{"formula": "orthorhombic ordered Cd₀.₂₅Zn₀.₇₅Se₀.₇₅Te₀.₂₅", "sg": "Pmm2, orthorhombic", "case": "-1.2% [010] uniaxial strain", "xc": "PET-OMat-S (machine-learned potential)", "energy relative to the unstrained cell [meV/atom]": 0.761, "uniaxial stress, positive in tension [GPa]": -0.763}
{"formula": "orthorhombic LaScO3", "sg": "Pnma", "case": "+2.4% uniaxial strain along [010]", "xc": "GGA-PBEsol", "energy relative to the unstrained cell [meV/atom]": 4.415, "uniaxial stress, positive in tension [GPa]": 4.393}
{"formula": "monoclinic ZnSiPSb", "sg": "Cc, monoclinic", "case": "(001) in-plane biaxial strain of +1.5%", "xc": "PBEsol+D3(BJ)", "energy relative to the unstrained cell [meV/atom]": 3.250, "mean in-plane stress, positive in tension [GPa]": 1.540}
{"formula": "InBN2", "sg": "P-4m2", "case": "-1.5% biaxial strain in the (110) plane", "xc": "PET-MAD-S 1.6 (machine-learned potential)", "energy relative to the unstrained cell [meV/atom]": 5.340, "mean in-plane stress, positive in tension [GPa]": -5.801}
{"formula": "SbS2", "sg": "C2/m", "case": "+1% biaxial strain in the (001) plane, other dimensions held", "xc": "DFT-LDA", "energy relative to the unstrained cell [meV/atom]": 1.421, "mean in-plane stress, positive in tension [GPa]": 1.009}
{"formula": "tetragonal ordered CuIn₀.₅Al₀.₅Se₂", "sg": "I4̄, tetragonal", "case": "(001) in-plane biaxial strain of -0.75%", "xc": "GGA-PBEsol", "energy relative to the unstrained cell [meV/atom]": 0.573, "mean in-plane stress, positive in tension [GPa]": -0.544}
{"formula": "trigonal InAuNiSn intermetallic", "sg": "P3m1, trigonal", "case": "(112̄0) in-plane biaxial strain of -0.75%", "xc": "optB88-vdW", "remark": "doubtful", "energy relative to the unstrained cell [meV/atom]": 0.838}
{"formula": "triclinic ordered Mg₀.₅Hg₀.₅SnAs₁.₅P₀.₅", "sg": "P1, triclinic", "case": "(001) in-plane biaxial strain of +2.25%", "xc": "GGA-PBEsol", "energy relative to the unstrained cell [meV/atom]": 5.319, "mean in-plane stress, positive in tension [GPa]": 1.380}
{"formula": "tetragonal strontium palladium gold silicide SrPdAuSi₂", "sg": "I4̄m2, tetragonal", "case": "+2.4% [110] uniaxial strain", "xc": "HSE", "remark": "doubtful: the k-mesh, or the interpolation on it, may be too coarse", "energy relative to the unstrained cell [meV/atom]": 3.369, "uniaxial stress, positive in tension [GPa]": 2.248}
{"formula": "tetragonal magnesium zinc oxide Mg₂ZnO₃", "sg": "P4/nmm, tetragonal", "case": "-1.5% [100] uniaxial strain", "xc": "PET-OMat-S (machine-learned potential)", "energy relative to the unstrained cell [meV/atom]": 1.820, "uniaxial stress, positive in tension [GPa]": -3.976}
{"formula": "cubic diamond (C)", "case": "-1.2% [111] uniaxial strain", "xc": "r²SCAN", "energy relative to the unstrained cell [meV/atom]": 3.195, "uniaxial stress, positive in tension [GPa]": -15.30}
{"formula": "TiAg3", "sg": "P63/mmc", "case": "+2% biaxial strain in the (0001) plane, other dimensions held", "xc": "HSE", "remark": "doubtful", "energy relative to the unstrained cell [meV/atom]": 9.171, "mean in-plane stress, positive in tension [GPa]": 3.919}